With DFT (PBEsol), we obtain for Ta substituting for Ca in CaPtGe (P213) (1 in 8) an average DOS within approximately ±0.4 eV of the Fermi level of 0.423 states/eV per atom.

With rVV10, we obtain for a neutral Cu-on-Al antisite in Zr3PdCu2Al3 (P31m) (27-atom cell, from the pure elements) (remark: doubtful: it includes the strain energy of another functional's geometry) a formation energy E_f of 1.1 eV.

With HSE06 hybrid DFT, we obtain for the (11-20) Sc2GeTe surface (R3m) (4.0 Å thick) a calculated bandgap of 0.5 eV.

With mBEEF, we obtain for a neutral vacant sulfur site in K2MoO3S (C2/m) (vs. pure elements, 28 atoms/cell) (remark: doubtful: it includes the strain energy of another functional's geometry) a formation energy E_f of 3.3 eV.

Calculations on Pd2Ni6N (Fm-3m) with r2SCAN meta-GGA yield an a-axis length of 7.341 Å, a ρ of 9.721 g/cm³, an avg. NN distance r_NN of 2.035 Å and a minimum nearest-neighbour distance of 1.875 Å.

Calculations on IrBiS (Pca21) with rVV10 yield a calculated bandgap of 0.7 eV.

With HSE06 hybrid DFT, we obtain for SnSbTe3 (P21/m) a calculated bandgap of 0.0 eV.

Calculations on the (110) surface of Lu2Zr2O7 (C2/m) (16.3 Å film) with HISS yield a valence band maximum below the vacuum level of 8.2 eV.